Simulation summary

gaseous GeCl2(OiPr), name: dichloro(isopropoxo)germanium
functional: G0W0@ωB97X-D3(BJ)//ωB97X-D3(BJ)
remark: not checked against measurements
binding energy of occupied level 25, counted from the highest, with levels of like energy grouped: 24.9 eV
binding energy of occupied level 26, counted from the highest, with levels of like energy grouped: 25.5 eV
binding energy of occupied level 27, counted from the highest, with levels of like energy grouped: 31.1 eV

reaction chd* → cyclo[CH2CHCHCHCHCH]* + H* on Mo/Si-terminated tetragonal MoSi2(110), chd: 1,3-cyclohexadiene
functional: RPBE//rev-vdW-DF2
remark: not checked against measurements
Δ$_{r}$E for separately adsorbed species: 0.45 eV

GaN(0001) after 1.9 HF per nm² adsorb on a surface having three Ga–OH and one Ga–H$_{2}$O per four top-layer Ga atoms, 1.05 nm² slab cell
functional: RPBE//r2SCAN+rVV10
remark: a rebuilt layer, which a real surface needn't reach; the polar slab has an unscreened field; the starting surface has a lower form
ΔE$_{vac}$ vs. the unmodified surface (referenced to the potential deep in the slab): 0.16 eV

Ni(CH$_{3}$NC(CH$_{3}$)NCH$_{2}$) adsorbed on Al-terminated Ni$_{2}$Al$_{3}$(10$\bar{1}$1)
functional: RPBE//rev-vdW-DF2
remark: the same calculation in rev-vdW-DF2 missed its lab check
formation energy referenced to solid Ni and gas-phase CH$_{4}$, NH$_{3}$ and H$_{2}$: 4.04 eV

Zn$_{2}$SnO$_{4}$ (P$_{4122}$) doped with Zr on 3.12% of the Zn sites (7.7×10²⁰ cm⁻³), neutral impurity under periodic boundary conditions, site surrounded by 6 O, site-symmetry group 2, cell held at the undoped r2SCAN lattice, without spin-orbit coupling
functional: LAK on r2SCAN geometries
remark: the same calculation in HSE06 missed its lab check; another form is close in energy, and other methods may prefer it
m$_{opt}$,∥c (undoped host, RBA, matched electron concentration): 0.460 m_0
m$_{opt}$,⊥c (undoped host, RBA, matched electron concentration): 0.470 m_0

bare TiN(100), one impact of a neutral 25 eV Kr atom, incident along the normal, aimed at a point 0.1 Å from the highest Ti atom, on a line that passes 0.10 Å from Ti 0.2 Å below the top and 0.10 Å from N 2.2 Å below the top, slab at 0 K, depths below the host's highest atom, negative above it
functional: r2SCAN molecular dynamics
remark: one trajectory, not a mean
ΔE$_{pot}$ at 1.3 fs: -0.04 eV
ΔE$_{pot}$ at 9.8 fs: -0.07 eV
ΔE$_{pot}$ at 18.4 fs: -0.04 eV
ΔE$_{pot}$ at 27 fs: 0.70 eV
ΔE$_{pot}$ at 36.1 fs: 7.37 eV
ΔE$_{pot}$ at 40.5 fs: 11.93 eV

CH$_{2}$CH* → CH$_{2}$C* + H* on Al/Ru-terminated RuAl(110)
functional: optB88-vdW//rev-vdW-DF2
remark: not checked against measurements
Δ$_{r}$E for separately adsorbed species: -0.31 eV

amorphous Si$_{2}$N$_{2}$O (1.7 NH$_{2}$, 3.4 OH, 3.4 NH per nm²) with 6.8 HCl per nm² adsorbed, reaction HCl(g) → HCl(surface, split or whole), 1.18 nm² slab cell
functional: r2SCAN+rVV10
remark: not checked against measurements; a rebuilt layer, which a real surface needn't reach; its edge-sharing tetrahedra may be unusually reactive; one patch of a glass that a learned potential made; the starting surface has a lower form
integral reaction energy at this coverage, averaged from zero coverage: -1.13 eV
mean energy change of the reaction on going from 5.1 nm⁻² to this coverage: -0.80 eV

hydroxylated anatase TiO$_{2}$(001) with 4.7 terminal OH/nm², reaction O-Ti(NMe2)3* → O-TiH(NMe2)2* + MeN=CH2 (β-hydride elimination; following O-H* + Ti(NMe2)4 → O-Ti(NMe2)3* + HNMe2; the grafted Ti is bonded to one O of the surface), in-plane supercell area 1.28 nm²
functional: r2SCAN+rVV10
remark: not checked against measurements; the saddle may be that of another motion; the starting surface has a lower form
activation energy: 2.15 eV
reverse barrier from the adsorbed products: 0.39 eV
energetic span δE, max(E$_{j}$ − E$_{i}$) with state j after state i, desorption included: 2.67 eV

(001) facet of monoclinic ZrO$_{2}$ hydroxylated to 7.5 bridging OH sites per nm², band of the bend of OH bonded to two Zr (mixed with the antisymmetric Zr-O stretch of OH bonded to two Zr; the 4th highest in wavenumber of 4 such; one mode per cell) at the reacting site after the step O-H* + HfCl4 → O-HfCl3* + HCl, 1.1 nm² per periodic cell
functional: DFT-PBEsol
remark: such values missed their lab check in r2SCAN+rVV10; the product may have lower forms; less sure, as it couples to atoms that were held
wave number (harmonic): 409 cm-1

Co adatom on pseudomorphic 2 ML Pt/Ir(111)
functional: r2SCAN+rVV10
remark: the added element's arrangement is assumed
nearest Pt neighbor distance at the minimum-energy binding site: 2.44 Å
h$_{ad}$ at the global-minimum site (zero at the clean surface's outermost atom): 1.91 Å
Bader charge at the most stable site: 0.67 e
adatom local spin magnetic moment, magnitude, by Hirshfeld analysis at the energetically most favorable site: 2.48 Bohr magnetons
hcp−fcc hollow-site energy difference: 0.020 eV

Si(CH$_{3}$)$_{3}$(N(C(CH$_{3}$)(NCH$_{3}$))(CH$_{3}$))(ads) → Si(CH$_{3}$)$_{2}$(N(C(CH$_{3}$)(NCH$_{3}$))(CH$_{3}$))(ads) + CH$_{3}$(ads) on Ni(111)
functional: optB88-vdW//rev-vdW-DF2
remark: the same calculation in rev-vdW-DF2 missed its lab check
reaction barrier measured from the adsorbed reactant: 0.91 eV
TS energy vs. gas-phase reactant: -0.64 eV